Q: What does PET-OMAD-S (machine-learned potential) give for Ca1 Ga1 Ge1 Rh3 (P-6m2)?
A: The shear modulus (Hill average) is 67.61 GPa, the Young's modulus (Hill average) is 174.6 GPa, the elastic constant C11 is 201.7 GPa, the elastic constant C12 is 72.43 GPa, the elastic constant C13 is 118.2 GPa and the elastic constant C33 is 272.8 GPa.

Task: estimate the GGA-PBEsol result for ordered Hf₂Ta₀.₅Nb₀.₅C₃ (C2/m).
Answer: energy of formation -0.91 eV/atom

Task: estimate the r2SCAN+D3(BJ)-ATM result for ordered Ba₀.₅Ca₀.₅S (P6₃/mmc).
Answer: static permittivity 11.0

Task: estimate the SevenNet-0 (machine-learned potential) result for As1 Cu1 Se1 Si1 (R3m) (keeping the CuSiAsS lattice) (remark: without LO-TO splitting).
Answer: top optical phonon 411 cm-1

Task: estimate the r²SCAN result for Au2In2TeSe3 (C2).
Answer: mean distance from the Au site to its 4 nearest neighbours 2.802 Å

Task: estimate the HISS result for Mn2 Sc1 Si2 (I4/mmm).
Answer: density of states within about 0.2 eV of the Fermi level 0.219 states/eV per atom, spin polarisation near the Fermi level -21.85 % and largest spin moment on one atom 4.125 μB

Task: estimate the evGW0@r2SCAN result for Ca1 Cs1 H4 Rb1 (I4mm).
Answer: calculated smallest direct gap 6.194 eV

Q: What does SevenNet-0 (machine-learned potential) give for Cd1 O3 Sr2 (P-3m1)?
A: The volume is 16.2 Å³/atom.

Q: What does r²SCAN give for V4GaC2P (P-6m2)?
A: The volume is 11.4 Å³/atom.

Task: estimate the rev-vdW-DF2 result for B1 Se1 (R-3m).
Answer: volume 16.3 Å³/atom

Task: estimate the r²SCAN result for H2 N1 Na1 (Pmmn).
Answer: energy of formation -0.40 eV/atom
Experiment gives H2 N1 Na1 (Fddd) a formation enthalpy of -28.4 kcal/mol (298 K).

Task: estimate the GGA-PBEsol result for Co1 F6 Pt1 (R-3) ((10-10) plane strained biaxially by +0.8%) (remark: without LO-TO splitting).
Answer: top optical phonon 543 cm-1

Q: What does HSE06+D3(BJ) give for Br1 H1 I1 In1 (R3m) (remark: doubtful: it relaxed to a cell whose proportions differ from the given one's by over 8%; without LO-TO splitting)?
A: The top optical phonon is 915 cm-1.

Q: What does MS2 give for Ga2 Mg1 Ti1 (P4/mmm) (+1.6% strain applied along the [001] axis)?
A: The volume is 16.3 Å³/atom.

Task: estimate the LDA result for SrCaMo2O8 (I-4).
Answer: transverse speed of sound in a polycrystal 2.766 km/s and elastic Debye temperature 392.6 K

Task: estimate the PET-OMat-S (machine-learned potential) result for Hf2 Ta1 W3 (P4/mmm) (remark: without LO-TO splitting).
Answer: top optical phonon 170 cm-1

Q: What does GGA-PBEsol give for ordered Hf₀.₅Zr₀.₅Au (P4mm)?
A: The lowest optical phonon at the zone centre (negative if imaginary) is 95.78 cm⁻¹.

Q: What does LDA give for Al1 Si1 Te1 (R-3m)?
A: The hole mass (harmonic mean over directions) is 0.310 m_e.

Q: What does r2SCAN+D3(BJ) give for S1 Se1 Zr1 (P6₃mc)?
A: The calculated band gap is 1.00 eV.
Experiment gives S1 Se1 Zr1 (P-3m1) a band gap of 1.46 eV (single crystal, n-type, approximate).

Task: estimate the WC result for Cu2 S4 Sn1 Zn1 (I-4) (-4.5% strain applied along the [001] axis) (remark: doubtful: the gap is so narrow that the bands may be crossed or inverted).
Answer: calculated band gap 0.06 eV

Q: What does r2SCAN+SOC give for B2 In1 Ti2 (Cmmm)?
A: The energy of formation is -0.70 eV/atom.

Q: What does r²SCAN give for ordered Cd₀.₅Zn₀.₅GeBi₂ (I-4) ((001) plane strained biaxially by -1.5%)?
A: The density of states within about 0.2 eV of the Fermi level is 0.083 states/eV per atom, the energy relative to the unstrained cell is 2.403 meV/atom and the mean in-plane stress, positive in tension is -0.786 GPa.

Q: What does PET-OMat-S (machine-learned potential) give for Al1 Co2 Ni1 (P4/mmm) (-2% strain applied along the [110] axis)?
A: The energy relative to the unstrained cell is 3.041 meV/atom and the uniaxial stress, positive in tension is -4.773 GPa.

Task: estimate the CAM-B3LYP result for BaSr2MgSi2O8 (P-3m1).
Answer: lowest optical phonon at the zone centre (negative if imaginary) 70.18 cm⁻¹

Task: estimate the GGA-PBEsol result for Ca1 Cl1 Cs2 I3 (Immm).
Answer: mean electron mass 0.33 m_e

Q: What does PET-MAD-S 1.6+D3(BJ) (machine-learned potential) give for Ga2Al4P3Sb3 (P-4m2)?
A: The energy of formation is -0.36 eV/atom.

Q: What does MACE-MPA-0 (machine-learned potential) give for C1 N3 Nb4 (Pmm2) (remark: without LO-TO splitting)?
A: The top optical phonon is 580 cm-1.

Task: estimate the rVV10 result for As1 Ge1 Se1 (Pnna).
Answer: lowest optical phonon at the zone centre (negative if imaginary) 25.02 cm⁻¹

Task: estimate the PET-OMAD-S (machine-learned potential) result for scheelite-type BaWO₄ (I4₁/a).
Answer: volume 16.5 Å³/atom

Q: What does r²SCAN give for Ag2 Cu1 Pd5 (I4/mmm)?
A: The resistivity from phonons at 300 K (in the basal plane) is 4.686 μΩ cm, the resistivity from phonons at 300 K (along c) is 5.690 μΩ cm, the electron-phonon coupling constant λ is 0.179 and the electrons' mean free path at 300 K is 22.51 nm.

Q: What does GGA-PBEsol give for Hf1 Mg2 Ta1 (P4/mmm)?
A: The volume is 19.6 Å³/atom.

Task: estimate the PET-OMat-S (machine-learned potential) result for ScAlSn (Cmcm).
Answer: volume 21.5 Å³/atom